Computed values

wurtsalt ZnZrN2 (space group P3m1), temperature: 300 by HSE06 -> BTE-predicted c-direction phonon thermal conductivity κph at 300 K in HSE06 8.87 W/(m·K)